Computed values

| Compound | Symmetry | System | Method | Remark | Mean NN distance [Å] | Geometric slab thickness excluding atomic radii [Å] | Minimum interatomic distance [Å] |
|---|---|---|---|---|---|---|---|
| MnP-type CrP | Pnma | (010) surface, 6.0 Å film | DFT-PBEsol | doubtful | 2.220 | 4.495 | 2.173 |